Calculated properties

an O vacancy near the interface of monoclinic HfO2(001) on amorphous SiO2 (6.2 Å into the amorphous SiO2 from interface 2, at a site bonded to 2 Si) was studied in r2SCAN (remark: one site in one model; a metastable level in HSE06; includes a wider rearrangement of the stack; the same calculation in HSE06 missed its lab check), where its +1/0 transition energy with respect to the valence-band top of monoclinic HfO2 equals 1.46 eV.